GeAs2S2Te2 (space group R3m) / vdW-DF-cx / computed Eg: 0.33 eV